Calculated properties

compound  space group  theory  bulk modulus [GPa]
Zn₃MgSeTe₃  Pmm2  GAM  36
Ca4Pd2CuAgP4  Imm2  PET-OMat-S (machine-learned potential)  72
PtPd₇Co  Imm2  PET-OMat-S (machine-learned potential)  168
PtCa₂P  Amm2  SevenNet-l3i5 (machine-learned potential)  65